Simulation summary

crystal	space group	case	method	remark	result	experiment
otherwise clean Ge(001)-2×1 in which one C atom replaces the first atom's dimer partner	-	reaction H* + H* → H2(g) (recombinative desorption) at neighbouring atoms of two dimers in one row (Ge-H and Ge-H), 2.56 nm² cell	RPBE//r²SCAN+rVV10	r2SCAN+rVV10 missed its lab check on barriers; a spin crossing wasn't calculated; a structure isn't fully relaxed; its electronic state is in doubt	E_a,rev (from adsorbed products) 0.51 eV	-
rhombohedral LiTaO3	R3c, rhombohedral	LiNbO3-type structure, in compression along [0001], other stresses relaxed	r2SCAN	-	change in volume when compressed to 12% strain -4.9 %	-
indium gallium oxide (amorphous, 3 In per 1 Ga)	-	O atom (neighbours Ga at 1.80 Å (which has 4 O), In at 2.12 Å (6 O), In at 2.16 Å (5 O); 5.28 Å from the defect) at an O vacancy holding one H (charge 0; as H on metal; the missing O was bonded to 2 In and 2 Ga; nearest metals Ga at 2.0 Å, In at 2.3 Å, Ga at 2.4 Å, In at 2.4 Å and Ga at 3.4 Å)	LAK on r²SCAN geometries	a learned potential made the glass; it may ionize in a larger cell; this form is never the stable one in HSE06	s contribution to the local spin moment in the PAW sphere 0.006 electrons; atomic p spin population (PAW sphere) 0.052 electrons	-
non-crystalline In–Ga–Zn oxide with [In]:[Ga]:[Zn] = 4:2:3	-	O atom (neighbours Zn at 1.94 Å (which has 5 O), In at 2.08 Å (6 O), In at 2.13 Å (4 O); 2.72 Å from the defect) at an O vacancy holding one H (charge -1; as H on metal; the missing O was bonded to 2 In and 2 Zn; nearest metals In at 2.1 Å, Zn at 2.2 Å, Zn at 2.3 Å, In at 2.4 Å and In at 2.8 Å)	LAK on r²SCAN geometries	such values missed their lab check; a learned potential made the glass; it may ionize in a larger cell; metals trap two of the electrons, and in HSE06 such forms are almost never as stable as charge +1	oxygen-17 quadrupolar coupling C_Q 4.08 MHz; η (EFG) 0.72	-
the aqueous conversion of [TiO(C2H4O2)(H2O)4]²⁺ (octahedral, singlet, ligand bound by 1 carboxyl O, protonated at carboxyl O) to [Ti(C2H4O2)(OH)2(H2O)3]²⁺ (octahedral, singlet, ligand bound by 1 carboxyl O, protonated at carboxyl O)	-	balanced by liquid water; ligand, in any protonation state: acetate	ωB97M-V/SMD//B3LYP-D4 with 12 explicit outer waters and a learned potential's vibrations	not checked against measurements; unsure by about 10 kJ/mol	Gibbs energy change under standard-state conditions at 25 °C 15.0 kJ/mol	-
elementary step CH2CHCHCO* + O* → CHCHCHCO* + OH* on Rh(111)	-	-	r²SCAN+rVV10//rev-vdW-DF2	not checked against measurements; the slab's lower magnetic state isn't used	reaction energy for separately adsorbed reactants and products 0.24 eV	-
Si/Ti-terminated Ti5Si3(0001) with one Ti atom 1.1 Å below the surface replaced by C	-	C relaxes off the site	BEEF-vdW on rescaled rev-vdW-DF2 geometries	the same calculation in rev-vdW-DF2 missed its lab check on pure metals	ΔE_sub for C replacing Ti, with μ(C) = E(CH4, gas) − 2 E(H2, gas) and μ(Ti) = E(solid Ti) per atom 5.22 eV; impurity segregation energy, E(this site) − E(same site type 3.8 Å deep) -0.02 eV	-
interstitial O atom in a stack of amorphous SiO2 between two W(110) electrodes, with 1.8 excess O atoms per nm²	-	3.6 Å inside the electrode from interface 1, 8.8×10¹³ per cm²	PBEsol	one site in one model	oxygen Bader charge -1.28 e	-
MoI3* → MoI2* + I* on Mo(110)	-	-	optB88-vdW//rev-vdW-DF2	this method puts whole depositions too far uphill; a bond is so stretched that an adsorbate may be little more than its pieces	reaction energy for separately adsorbed reactants and products -0.36 eV	-
clean β-Si3N4(0001) surface	-	etch step *NH2 + *NH → *N + NH3(g) (NH3 forming from NH2 and a neighbouring NH; once the site has reacted with 3 HCl), 1.50 nm² cell	transition-state theory on r²SCAN+rVV10	not checked against measurements; the initial surface may have a lower form; the products lie above the transition state; the surface is metastable, as it has a lower form	log10(k/s⁻¹) for barrier crossing at 25 °C -3.4; log10(k/s⁻¹) for barrier crossing at 250 °C 3.8; log10(k/s⁻¹) for barrier crossing at 600 °C 7.6	-
the gas-phase dissociative electron attachment e⁻ + LaCl2(SH) → LaCl(SH)⁻ + Cl	-	-	B2GP-PLYP-D3(BJ)//ωB97X-D3(BJ)	not checked against measurements	thermodynamic energy threshold E_thr at 0 K 3.99 eV	-
GaN	-	W_i defect, net spin 1 μB at charge +1 and 0 μB at charge 0	r2SCAN	the same atoms are lower as another defect; such energies were too low in their lab check	vertical excitation energy from the defect level to the CBM, initial charge state 0 0.64 eV; vertical emission energy for recombination of a valence band hole with the defect in charge state 0 1.73 eV	-
hexagonal NbSi2(10-12)	P6422, hexagonal	outer planes as cut: Nb/Nb/Si/Si at depths of 0.0/0.4/0.5/0.8 Å	optB88-vdW//rev-vdW-DF2	not checked against measurements	work function Φ 4.00 eV	NbSi2 (P6222): work function = 4.2 eV
the gas-phase reaction As(OMe)3 + NH3 → As(NH2)(OMe)2 + MeOH	-	-	ωB97M(2)//PBE0-D3(BJ)	not checked against measurements; the barrier from the reactants' complex may be much higher	H_TS − ΣH(separated reactants) at 298 K, one step 132.5 kJ/mol	-
CH4/OH:4H-SiC(0001), with each top-layer Si bonded to a single OH	-	coverage 1.02 per nm², intact	RPBE-D3//r²SCAN+rVV10	not checked against measurements; an idealized termination	E_ads (negative for stable adsorption) -0.14 eV	-
clean monoclinic HfO2(-111) slab	-	C atom (in C5H7O2; bonded to 3 H and C; one of 2 alike) of reacted acetylacetone (enol) (split into C5H7O2 (on Hf) and H (on O)), coverage 0.76 per nm²	r²SCAN on r²SCAN+rVV10 geometries	other products may be lower	atoms-in-molecules (AIM) charge on C in the ground state 0.01 e; atoms-in-molecules (AIM) charge on C with the core vacancy present and its charge counted -1.15 e; number of electrons gained by the adsorbate on core-hole formation from Bader analysis, which overestimates the charge transfer 0.12	-
Si	-	F_i-Au_Si, net spin 0 μB at charge +2 and 1 μB at charge +1	HSE06 + one-dimensional multiphonon theory	it has rearranged away from the named sites; such values missed their lab check badly, and real capture can be far faster	hole-capture cross section of the +1 charge state at 300 K, direct multiphonon process 2.1e-16 cm²; hole-capture cross section of the +1 charge state at 150 K, direct multiphonon process 1.1e-16 cm²; hole-capture cross section of the +1 charge state at 450 K, direct multiphonon process 2.5e-16 cm²; nonradiative hole capture coefficient at 300 K, direct multiphonon emission, for a centre initially in charge state +1 3.2e-09 cm³/s; thermal activation energy of σ_p near 300 K, hole capture by the defect in charge state +1 0.02 eV	-
tungstenite (WS2)	P63/mmc, hexagonal	H_i defect, 2H polytype, at the measured lattice, charge +1, atom: S with 3 W at 2.40 to 2.44 Å, 2.4 Å from the defect	r²SCAN ΔSCF	such values missed their lab check, which had only other elements	S 2p binding energy shift with respect to the pristine bulk 0.52 eV; initial-state term of ΔE_B(S 2p) (defective minus perfect crystal) 0.58 eV; screening contribution to the S 2p binding-energy shift with respect to the pristine crystal -0.06 eV	-
interstitial H at the Σ5 (310)[001] symmetric tilt grain boundary in L12 Al3Sc	-	0.95 solute atoms per nm²	r²SCAN + Landauer transport	this method missed its lab check on pure metals' clean boundaries; may not be converged	Δγ_GB (specific resistance change from the clean GB) 0.070 fΩ m²; specific resistance 1.86 fΩ m²; mean electron reflection probability 51.9 %; areal Landauer conductance 0.2787 ×10¹⁵ S/m²	-
Al(N(CH3)2)2(iPr-amd) adsorbed on Al/Co-terminated CoAl(110)	-	iPr-amd: N,N'-diisopropylacetamidinate	rev-vdW-DF2	-	zero-point energy change on adsorption (ΔZPE) 0.07 eV; adsorbate net charge from Bader charge analysis -0.37 e; ΔWF on adsorption, 1.6 nm² per adsorbate -1.37 eV; highest unscaled harmonic adsorbate frequency ω_max 3091 cm^-1	-
solid Ru(C5H4SiMe3)2 (C5H4SiMe3 has SMILES C[Si](C)(C)c1cc[cH-]c1)	-	molecular crystal, space group P21/c, 2 formula units per primitive cell, hypothetical packing copied from the Fe analogue	rev-vdW-DF2	-	ρ 1.512 g/cm³; lattice constant along the unique axis 7.872 Å	-
orthorhombic La3Tl5	Cmcm, orthorhombic	r2SCAN structure, axes b < a < c	LAK	-	average Fermi velocity 3.59 ×10⁵ m/s	-
gas-phase reaction Al(CH3CH(CH2)CH3)2Cp → Al(CH3CH(CH2)CH3)(CH3CHCH2)Cp + CH3	-	-	PBE0-D3(BJ)	not checked against measurements	heat of reaction, ΔH, at 298 K 318.4 kJ/mol; ΔrS at 298 K, 1 bar 166 J/(mol K)	-
gaseous HfHF2	-	name: difluorohydridohafnium	ωB97M-V//ωB97X-D3(BJ)	-	Hf 5d weight in the hole orbital created by vertical ionization 58 %; Hf 6s weight in the hole orbital created by vertical ionization 34 %; hole-orbital weight outside the occupied free-atom shells (vertical ionization) 7 %; RMS radius of the vertically ionized orbital 1.6 Å	-
tetragonal CuAl2	I4/mcm, tetragonal	free-standing wire, 1.35 nm across and running along [100],, 60 atoms per repeat, as Al40Cu20, 300 K, current along the wire	RPBE on rescaled r²SCAN geometries	not checked against measurements; partly reconstructed from the ideal cut; the k-mesh may miscount a channel	ballistic conductance at E − E_F = -0.2 eV 8.55 G₀; ballistic conductance at E − E_F = -0.1 eV 7.66 G₀; ballistic conductance at E − E_F = +0.1 eV 8.63 G₀; ballistic conductance at E − E_F = +0.2 eV 7.76 G₀	-
a-Al2O3 (7.2 OH/nm²)	-	reaction OH* + Hthd → thd* + H2O (Hthd = 2,2,6,6-tetramethyl-3,5-heptanedione (enol)), 2.22 nm² cell	r²SCAN+rVV10	not checked against measurements; one patch of a glass that a learned potential made; the slab has a lower form	E(adsorbed products) − E(separated reactants) -1.33 eV; reaction energy from the separated reactants to the separated products -0.52 eV; gaseous product desorption energy 0.81 eV	-
amorphous In-Ga-Zn oxide (In:Ga:Zn = 3:1:1)	-	In atom (bonded to 6 O; 3.77 Å from the defect) at an O vacancy holding two H (charge 0; as two H on metals; the missing O was bonded to 3 In; nearest metals In at 2.0 Å, In at 2.2 Å, In at 2.5 Å, Zn at 2.6 Å and In at 3.6 Å)	r2SCAN	such values missed their lab check, which had only other elements; a learned potential made the glass	¹¹⁵In quadrupolar coupling constant C_Q -331 MHz; η (EFG) 0.12	-
triclinic HfZrO4	P-1, triclinic	In_Hf defect, an ordered alloy	HSE06	-	d_NN(In–O) at q = +2 2.07 Å; In displacement from the ideal lattice site, charge state +2 0.29 Å; d_NN(In–O) at q = +1 2.08 Å; In displacement from the ideal lattice site, charge state +1 0.22 Å; d_NN(In–O) at q = -1 2.10 Å; In displacement from the ideal lattice site, charge state -1 0.05 Å	-
freestanding (001)-oriented nonpolar Pbcn ZrO2 thin film with a thickness of 6 cation layers	-	indexed on a 5.0 × 5.6 × 5.2 Å cell, with 2 H2O taken up on each face per 28 Å² cell	PBEsol on r²SCAN+rVV10 geometries	not checked against measurements	bulk energy difference ΔE, parent phase minus monoclinic (P21/c) phase 159.5 meV per cation	-
rhombohedral GeP3	R-3m, rhombohedral	r2SCAN structure	r²SCAN + SOC + Boltzmann transport with a constant mean free path	not checked against measurements	transverse ordinary magnetoresistance Δρ/ρ_0 (three-axis mean, B × mean free path = 100 T·nm) 0.69 %; transverse ordinary magnetoresistance Δρ/ρ_0 (three-axis mean, B × mean free path = 1000 T·nm) 24 %; longitudinal orbital MR ratio [ρ(B) − ρ(0)]/ρ(0) at Bℓ = 100 T nm, three-axis mean 0.38 %; longitudinal orbital MR ratio [ρ(B) − ρ(0)]/ρ(0) at Bℓ = 1000 T nm, three-axis mean 15 %	-
diffusion of the N vacancy along the (11-21) twin boundary in WC-type TaN	-	-	RPBE	not checked against measurements	E_segr vs the same defect in bulk TaN (<0 = bound) -1.38 eV	-
an isolated pair of neutral In and Pt atoms	-	lowest electronic state found, positive if the Pt end is positive	scalar-relativistic r²SCAN	-	dipole moment at a separation of 0.9 Å 0.13 D; dipole moment at a separation of 1 Å 0.99 D; dipole moment at a separation of 1.1 Å 0.75 D; dipole moment at a separation of 1.2 Å 0.52 D; dipole moment at a separation of 1.3 Å 0.33 D; dipole moment at a separation of 1.4 Å -0.85 D	-